- Ag at a (10-12)[1-210] STGB in hcp Ru, solute in place of Ru, solute density per area 1.46 nm⁻²: r²SCAN shortest Ag-Ru contact 2.61 Å, Q_Bader of solute Ag -0.07 e, increase in normal expansion over the pure, solute-free grain boundary 0.04 Å